Crystal; System; Theory; Remark; Initial-state O 1s binding-energy shift (relative to its element's mean in the defect-free film) [eV]; Initial-state O 1s binding-energy shift (relative to the same atom without the defect) [eV]
amorphous In-Ga oxide (In:Ga = 3:1); "O atom (bonded to 2 In and 1 Ga; to 3 In and 1 Ga without the defect; 2.48 Å from the defect) at an O vacancy (charge +2; the missing O was bonded to 4 In; nearest metals In at 2.0 Å, In at 2.2 Å, In at 2.3 Å, In at 3.0 Å and Ga at 3.2 Å)"; DFT-r2SCAN; "not checked against measurements; a learned potential made the glass; without the cell's charged background, about 0.2 eV higher per unit of positive charge; with the core hole its sign may differ"; -0.11; 0.17
amorphous In2O3; "O atom (bonded to 4 In; 2.71 Å from the defect) at an O vacancy (charge 0; the missing O was bonded to 4 In; nearest metals In at 1.6 Å, In at 1.8 Å, In at 2.4 Å, In at 2.5 Å and In at 3.7 Å)"; DFT-r2SCAN; "not checked against measurements; a learned potential made the glass; with the core hole its sign may differ"; 0.03; 0.20
amorphous In-Ga-Zn-O (In:Ga:Zn = 2:1:3); "O atom (bonded to 2 In, 1 Ga and 1 Zn; 3.25 Å from the defect) at an O vacancy (charge +2; the missing O was bonded to 2 In, 1 Ga and 1 Zn; nearest metals In at 2.2 Å, Ga at 2.3 Å, In at 2.3 Å, Zn at 2.9 Å and Zn at 3.4 Å)"; DFT-r2SCAN; "not checked against measurements; a learned potential made the glass; includes a lasting rearrangement of the glass; without the cell's charged background, about 0.2 eV higher per unit of positive charge; with the core hole its sign may differ"; -0.02; 0.01
gallium zinc oxide (amorphous, 1 Ga per 2 Zn); "O atom (neighbours Ga at 1.87 Å (which has 4 O), Zn at 1.97 Å (4 O), Zn at 2.02 Å (4 O), Zn at 2.05 Å (4 O); 3.07 Å from the defect) at an O vacancy holding one H (charge +1; as H on metal; the missing O was bonded to 4 Zn; nearest metals Zn at 1.8 Å, Zn at 2.0 Å, Zn at 2.5 Å, Zn at 3.0 Å and Ga at 3.0 Å)"; DFT-r2SCAN; "not checked against measurements; a learned potential made the glass; without the cell's charged background, about 0.2 eV higher per unit of positive charge; with the core hole its sign may differ"; 0.46; 0.64
amorphous InGaZnO4; "O atom (bonded to 2 In and 2 Ga; 3.82 Å from the defect) at interstitial H (charge +1; as a hydroxyl; nearest metals Zn at 2.2 Å, Zn at 2.4 Å, In at 2.5 Å, Ga at 2.7 Å and Ga at 2.8 Å)"; DFT-r2SCAN; "not checked against measurements; a learned potential made the glass; without the cell's charged background, about 0.2 eV higher per unit of positive charge; with the core hole its sign may differ"; 0.29; 0.14
amorphous In-Ga-Zn oxide (In:Ga:Zn = 10:1:1); "O atom (bonded to 3 In; 2.93 Å from the defect) at an O vacancy holding two H (charge +2; as one H on metal and a hydroxyl; the missing O was bonded to 3 In; nearest metals In at 1.8 Å, In at 2.3 Å, In at 2.3 Å, In at 3.2 Å and In at 3.6 Å)"; DFT-r2SCAN; "not checked against measurements; a learned potential made the glass; without the cell's charged background, about 0.2 eV higher per unit of positive charge; with the core hole its sign may differ"; 0.31; 0.31
amorphous In-Ga-Zn-O (In:Ga:Zn = 1:2:1); "O atom (bonded to 3 Ga; 3.38 Å from the defect) at interstitial H (charge +1; as a hydroxyl; nearest metals In at 2.5 Å, Ga at 2.5 Å, In at 2.6 Å, Ga at 3.0 Å and Ga at 3.0 Å)"; DFT-r2SCAN; "not checked against measurements; a learned potential made the glass; includes a lasting rearrangement of the glass; without the cell's charged background, about 0.2 eV higher per unit of positive charge; with the core hole its sign may differ"; 0.69; 0.07
amorphous Ga2O3; "O atom (bonded to 3 Ga; 3.77 Å from the defect) (the lower in shift of 2 such) at interstitial H (charge +1; as a hydroxyl; nearest metals Ga at 2.5 Å, Ga at 2.7 Å, Ga at 2.8 Å, Ga at 2.8 Å and Ga at 2.8 Å)"; DFT-r2SCAN; "not checked against measurements; a learned potential made the glass; without the cell's charged background, about 0.2 eV higher per unit of positive charge; with the core hole its sign may differ"; -0.01; 0.33